DFT results

- aminated monoclinic HfO2(001), with 3.8 bridging NH2 and 3.8 bridging OH per nm², then modified (added HF: 5.7 per nm²), recoil ejection of NH3 from the surface, centre-of-mass kick of NH3 away from the surface along its normal, not covalently bonded, N lying 0.73 Å below the highest atom, 1.06 nm² cell, 0 K: r2SCAN mean N-H bond length within the group (before the kick) 1.02 Å, N-H distance at its nearest contact with the surface (before the kick) 1.74 Å, total Bader charge of the group (before the kick) 0.05 e, Bader charge of the kicked N (before the kick) -1.26 e
- low-cristobalite SiO2(101) (single-silanol coverage: 4.9 nm⁻²), loss peak (mostly the O-H stretch of hydrogen-bonded OH bonded to Si) in the infrared difference spectrum (after less before, reacting groups only, field normal to the surface, 20 cm-1 line width) of the step O-MoOCl3* + H2O → O-MoOCl2(OH)* + HCl (earlier: MoOCl4 binds at O-H and loses Cl as HCl), computational cell 1.6 nm² in area: r²SCAN+rVV10 (remark: not checked against measurements; the product may have lower forms) infrared intensity lost (per cell, as that of one line of the same height) 53 km/mol